PBE+D3(BJ) run on ordered Si1.5Ge0.5N2O (P1) (remark: doubtful: it includes the strain energy of another functional's geometry) finished: energy of mixing ΔE_mix (reference states: Ge2N2O and Si2N2O, both in space group Cmc21) = 2.750 meV per atom